Crystal	Space group	System	lab value	Theory	Remark	Result
Hf2 N8 Ti5 Zr1	#160	-	-	PET-OMAD-S (machine-learned potential)	-	bulk modulus B 254 GPa
N3 Ti4 Zn1	#194	-	-	DFT (PBEsol)	-	ΔE<sub>f</sub> -1.5 eV/atom
Co6SiGe3	Cm	-	-	r2SCAN meta-GGA	-	D(E) averaged from about 0.4 eV below to about 0.4 eV above E<sub>F</sub> 0.469 states/eV per atom; mixing energy relative to Co<sub>3</sub>Si<sub>2</sub> and Co<sub>3</sub>Ge<sub>2</sub> in the P-3m1 structure 8.529 meV/atom
Cr1 N3 U2	#71	(0 1 0) facet, 7.4 Å film	-	DFT (PBEsol)	doubtful	γ<sub>surf</sub> 2.4 J/m^2
HfZrBiSb	P-3m1	-	-	HSE06 hybrid DFT	doubtful: it includes the strain energy of another functional's geometry	ΔE<sub>f</sub> -0.5 eV/atom
Pd2 S3	#59	neutral Pd vacancy, 30-atom cell	-	vdW-DF2	-	computed largest energy gap near the Fermi level 0.335 eV; computed energy gap between occupied and unoccupied states 0.000 eV
Ge7 Ir5	#107	neutral Ge vacancy (site 1 of 3), 36-atom cell	-	HSE06 hybrid DFT	-	D(E) averaged from about 0.4 eV below to about 0.4 eV above E<sub>F</sub> 0.261 states/eV per atom
lithium hexafluorohafnate	#162	-	-	DD-PBE0	-	computed largest energy gap near the Fermi level 13.07 eV; computed energy gap between occupied and unoccupied states 13.07 eV
IrNi6Cu	P4/mmm	Pt substituting for Ni (next to 4 Ir and 8 Ni), 1 in 24	-	DFT (PBEsol)	doubtful	net spin magnetic moment per cell 12.38 Bohr magnetons
Cu1 O4 Ru1	#30	Sn on the Ru site, 1 in 4	-	mBEEF	doubtful: it includes the strain energy of another functional's geometry	substitution energy E<sub>sub</sub> -0.4 eV
Al1 Cu1 Ga1	#129	(1 0 0) facet, 4.1 Å film	-	DFT (PBEsol)	doubtful	D(E) averaged from about 0.2 eV below to about 0.2 eV above E<sub>F</sub> 0.381 states/eV per atom
Cr1 Mo2 W1	#216	-	-	DFT-LDA	doubtful: it includes the strain energy of another functional's geometry	ΔE<sub>f</sub> 0.1 eV/atom
Cu2 Ga2 Se3 Te1	#5	Hg on the Ga site, 25% Hg	-	HSE06 hybrid DFT	-	computed largest energy gap near the Fermi level 0.940 eV; computed energy gap between occupied and unoccupied states 0.000 eV
Ag1 F6 Pt1	#148	-	-	optB88-vdW	-	D(E) averaged from about 0.4 eV below to about 0.4 eV above E<sub>F</sub> 0.728 states/eV per atom
Al2 As7 Ga2 In3	#119	neutral Al vacancy, 28-atom cell, from the pure elements	-	vdW-DF-cx	doubtful: it includes the strain energy of another functional's geometry	formation energy E<sub>f</sub> 3.3 eV
silica	#4	Pd on the Si site (site 2 of 2), 1 in 16	undoped SiO2 (phase not stated): band gap 9.0 eV (indirect)	SCAN+rVV10	-	computed largest energy gap near the Fermi level 2.312 eV; computed energy gap between occupied and unoccupied states 0.756 eV